Compound; Symmetry; Method; Shear modulus [GPa]; Young's modulus [GPa]; Poisson ratio; Density [g/cm³]; Hydrostatic bulk modulus [GPa]; Universal anisotropy index; experiment
NiO4V; Imma; r2SCAN+U; 83.5; 211; 0.27; 4.86; 133; 1.7; -
Cd3(BO3)2; Pnnm; r²SCAN; 41.9; 113; 0.35; 5.83; 127; 0.46; -
Ca4CuZn3; Pmm2; r²SCAN; 15.8; 41.3; 0.31; 3.41; 35.5; 0.73; -
Au2CaLa3; Pmc2_1; r²SCAN; 14.4; 38.8; 0.35; 7.77; 42.2; 0.44; -
CTa2; Pnnm; r²SCAN; 152; 384; 0.27; 15; 275; 0.19; CTa2 (hcp): density = 14.86 g/cm³
GeI3Tl; Pnma; r2SCAN+rVV10; 10.5; 27.2; 0.29; 6.09; 21.3; 1.3; -
BaC4O12Zn3; R32; r²SCAN; 27.7; 76.6; 0.38; 4.34; 103; 0.51; -
BiFO2Zn; P2_1/m; r2SCAN+rVV10; 26.3; 67.7; 0.29; 7.55; 36.4; 5.4; -
CoGa5; I4/mcm; r²SCAN; 41.4; 109; 0.31; 7.24; 92.1; 0.64; -
H3La; Fm-3m; r²SCAN; 33.1; 87.4; 0.32; 5.45; 81.2; 16; density = 5.36 g/cm³ (cubic, 298 K), bulk modulus = 90 GPa
Ca2CuSn6; Amm2; r²SCAN; 29.2; 72.8; 0.25; 5.97; 47.7; 0.20; -
Cu8K3S6; C2/m; r²SCAN; 18.0; 47.6; 0.32; 4.36; 41.6; 1.3; density = 4.24 g/cm³ (monoclinic, X-ray density)
Er2Zn17; R-3m; r²SCAN; 63.4; 156; 0.23; 8.27; 97.4; 0.03; -
Zr4InC2Bi; P-6m2; r²SCAN; 78.0; 194; 0.24; 7.96; 126; 0.00; -
Sn2Y3Zn4; C2/m; r²SCAN; 47.5; 117; 0.23; 6.42; 69.2; 0.60; -
Ag6GeMg; P4/mmm; r²SCAN; 19.8; 55.4; 0.40; 8.87; 91.1; 7.2; -
LaSSb; P4/nmm; r2SCAN+rVV10; 45.0; 112; 0.25; 6.16; 73.2; 0.68; -
HgCdOSe; Pca21; r²SCAN; 14.1; 39.2; 0.39; 7.89; 59.5; 0.59; -
P2Sb2TiZr3; P3m1; r²SCAN; 72.5; 181; 0.25; 6.36; 120; 0.71; -
HfZrPt; Pnma; r²SCAN; 42.8; 117; 0.36; 12.5; 137; 0.89; -
GaPd4SnZn2; P4/mmm; r²SCAN; 34.0; 94.9; 0.40; 10.3; 152; 3.6; -
GaNbNiRu; I-4m2; r²SCAN; 65.2; 178; 0.37; 9.61; 220; 4.0; -
BaIrO6Ti; P312; r²SCAN; 37.1; 98.8; 0.33; 5.85; 92.7; 1.3; -
CuGa2La; Cmmm; r²SCAN; 46.8; 118; 0.26; 6.96; 82.1; 0.45; -
C14H11ErN2O11; P-1; r2SCAN+rVV10; 14.8; 38.0; 0.29; 2.45; 23.7; 3.0; -
ScTi2Zn9; R-3m; r²SCAN; 69.9; 172; 0.23; 6.66; 107; 0.01; -
Co3Mg2P; R-3m; r²SCAN; 91.9; 228; 0.24; 5.65; 146; 0.20; -
Al5MgPd2; Immm; r²SCAN; 20.1; 56.2; 0.40; 4.52; 85.7; 39; -
C6H12ClCuNO5; Cc; r2SCAN+rVV10; 10.5; 27.7; 0.32; 2.09; 25.1; 2.6; -
C20H8CoN6S8; P-1; r2SCAN+rVV10; 5.6; 14.6; 0.31; 1.86; 11.6; 4.7; -
O6Pd2Zr; P-31m; r²SCAN; 92.9; 244; 0.31; 6.53; 212; 0.77; -
alpha-MoNiO4; -; r2SCAN+U; 51.6; 138; 0.33; 4.92; 136; 0.39; -